DFT results

Crystal; Symmetry; Case; Functional; Remark; Electron band mass [mₑ]
CN; Pnnm, no. 58; at a pressure of 8 GPa; DFT (r2SCAN); doubtful: the k-points may have missed a band edge, or a crossing of bands; 0.93